Simulation summary

Y on the Zr sublattice paired with a missing O atom at the 180° ferroelectric domain wall on (100) in polar orthorhombic (Pca2₁) ZrO2, defect complex of charge +1 at (0, 0, 0) and (0.25, -0.25, 0.25) in the paraelectric parent cell, 3-coordinated O site, one per 51 Å² of wall, tetragonal pattern unreversed, polar layers unshifted, oxygen staying within its cation tetrahedron as the wall advances; r²SCAN on r²SCAN+rVV10 geometries (remark: not checked against measurements; depends on the cell's width); energy barrier for moving the defect-free domain wall over the same wall area: 0.182 eV
La on the Hf sublattice paired with a missing O atom at the 180° ferroelectric domain wall on (010) in polar orthorhombic (Pca2₁) HfO2, with tetragonal displacements inverted across the wall and no slip of the polar layers, giving local Pbca order, defect associate of charge +1 occupying (0, 0, 0) and (0.25, -0.25, -0.25) in reduced coordinates of the nonpolar parent, 3-fold oxygen site, 53 Å² of wall per associate, wall motion taking oxygen across the cation plane; PBEsol on r²SCAN+rVV10 geometries (remark: not checked against measurements); energy barrier for moving the defect-free domain wall over the same wall area: 0.806 eV
substitutional Hf_Zr defect at the (100) 180° domain wall of Pca2_1 Hf0.5Zr0.5O2, tetragonal pattern preserved, polar layers aligned, layered cation ordering alternating along c, charge state 0, defect at (0.5, 0, 0.5) in the nonpolar parent cell, one defect per 51 Å² of wall area, wall motion with O remaining inside its cation tetrahedron; r²SCAN on r²SCAN+rVV10 geometries (remark: not checked against measurements; depends on the cell's width); energy barrier for moving the defect-free domain wall over the same wall area: 0.292 eV